binary-encounter-Bethe (BEB) theory on G0W0 levels//ωB97X-D3(BJ) gives gaseous P(CF3)3 (name: tris(trifluoromethyl)phosphine) (remark: not checked against measurements) an electron impact energy at maximum σ_ion of 113 eV.
binary-encounter-Bethe (BEB) theory on G0W0 levels//ωB97X-D3(BJ) predicts that gaseous PH2 (name: phosphorus dihydride) (remark: not checked against measurements) has an electron impact energy at maximum σ_ion of 58 eV.
binary-encounter-Bethe (BEB) theory on G0W0 levels//ωB97X-D3(BJ) gives gaseous SnH2Br (name: bromodihydridotin) (remark: not checked against measurements) an electron impact energy at maximum σ_ion of 54 eV.
binary-encounter-Bethe (BEB) theory on G0W0 levels//ωB97X-D3(BJ) predicts that gaseous TeCl(OSiMe3) (name: chloro(trimethylsiloxo)tellurium) (remark: not checked against measurements) has an electron impact energy at maximum σ_ion of 68 eV.